We ran DD-PBE0 on diffusion of the interstitial H along the Σ13 (510)[001] symmetric tilt grain boundary in diamond-cubic Si (charge +1) (remark: not checked against measurements; no finite-size charge correction) and found that its migration barrier (along [001]) is 0.85 eV, its migration barrier (along [1-50]) is 0.86 eV and its migration barrier in the easiest direction minus the bulk's is 0.39 eV.
We ran LAK on r2SCAN geometries on an O atom (bonded to 1 In and 2 Ga; 3.71 Å from the defect) at interstitial H (charge +1; as a hydroxyl; nearest metals Zn at 2.5 Å, In at 2.7 Å, Ga at 3.2 Å, Ga at 3.4 Å and Zn at 3.5 Å) in amorphous InGaZnO4 of low density (5.24 g/cm³) (remark: such values missed their lab check; a learned potential made the glass) and found that its quadrupole coupling C_Q of ¹⁷O is 4.41 MHz.
When a substitutional hydrogen impurity at the oxygen site in cubic Cu$_{2}$O (Pn-3m) (with the pure elements as reservoirs) is calculated with DFT-HSE06 (remark: not checked against measurements), the formation energy with Fermi level in mid gap is 2.87 eV, the most stable charge with Fermi level in mid gap is 1 e, the formation energy with Fermi level at valence band top (charge +1) is 1.85 eV, the formation energy with Fermi level at valence band top (charge 0) is 3.16 eV and the formation energy with Fermi level at valence band top (charge -1) is 4.65 eV.
When the reaction star-C4* → CCC* + C* on Al-terminated θ-CuAl2(001) (star-C4: three bare carbon atoms around a fourth) is calculated with harmonic transition-state theory on rev-vdW-DF2 (remark: this method missed its lab check on barriers; the surface itself rearranges), the log10 of the forward rate constant in s⁻¹ (200 °C) is 6.8, the log10 of the forward rate constant in s⁻¹ (300 °C) is 7.9, the log10 of the forward rate constant in s⁻¹ (400 °C) is 8.7 and the log10 of the backward rate constant in s⁻¹ (300 °C, per site at unit coverages) is -0.7.
We ran DFT-r2SCAN on an O atom (bonded to 3 In and 1 Zn; 3.50 Å from the defect) at interstitial H (charge +1; as a hydroxyl; nearest metals In at 2.4 Å, In at 2.7 Å, In at 2.8 Å, In at 2.9 Å and In at 3.3 Å) in a-In-Zn-O (cation ratio In:Zn = 2:1) (remark: such values missed their lab check; a learned potential made the glass) and found that its quadrupole coupling C_Q of ¹⁷O is -0.88 MHz and its field-gradient asymmetry η is 0.69.
When a substitutional manganese impurity at the gallium site in zinc-blende GaP (F-43m) (in its lowest form at each charge) is calculated with DFT-HSE06 (remark: not checked against measurements), the lowest principal value of the elastic dipole (positive if it expands the crystal) (charge 0) is -1.9 eV, the middle principal value of the elastic dipole (positive if it expands the crystal) (charge 0) is 3.3 eV and the highest principal value of the elastic dipole (positive if it expands the crystal) (charge 0) is 3.3 eV.
When gaseous In(CH2tBu)Cl2⁻ (doublet, anion of: dichloro(neopentyl)indium) is calculated with ωB97X-D3(BJ), the Hirshfeld spin population on each Cl atom is 0.07.
When MoF$_{6}$ adsorbed on TiN(111) with a full monolayer of O at the next N lattice sites and 1/3 ML H bonded to the O (coverage 1.08 per nm², intact) is calculated with rev-vdW-DF2 (remark: not checked against measurements; an idealized termination; a bond of the surface opens), the adsorption energy (negative if bound) is -1.45 eV.
We ran r2SCAN+rVV10 on Hf$_{0.5}$Zr$_{0.5}$O$_{2}$ (Pca2₁) doped with Si at 3.12% of the cation sublattice (stress-free, one quasi-random Zr16Hf15SiO64 cell) (remark: not checked against measurements) and found that its Hill bulk modulus is 216 GPa and its Hill shear modulus is 111 GPa.
When the reaction TaCl5(g) + 13/2 Si2Cl6(g) → TaSi2(s) + 11 SiCl4(g) is calculated with r2SCAN+rVV10//rev-vdW-DF2 (remark: this method missed its lab check, putting depositions too far uphill), the electronic reaction energy is -2.23 eV, the reaction free energy with each gas at 1 bar (200 °C) is -4.02 eV, the reaction free energy with each gas at 1 bar (300 °C) is -4.34 eV and the reaction free energy with each gas at 1 bar (400 °C) is -4.64 eV.
When the reaction CH3CHNCH3* → CH3CNCH3* + H* on Si-terminated IrSi(011) (axes b < a < c) is calculated with harmonic transition-state theory on RPBE//rev-vdW-DF2, the log10 of the forward rate constant in s⁻¹ (200 °C) is 7.8, the log10 of the forward rate constant in s⁻¹ (300 °C) is 8.5, the log10 of the forward rate constant in s⁻¹ (400 °C) is 9.1, the log10 of the backward rate constant in s⁻¹ (300 °C, per site at unit coverages) is 5.9 and the log10 of the reaction probability per collision from the gas (300 °C) is -3.1.
When the gas-phase reaction GaCl2Br → GaCl2 + Br is calculated with r2SCAN-D4//PBE0-D3(BJ) (remark: not checked against measurements), the bond dissociation enthalpy at 298 K is 341.0 kJ/mol.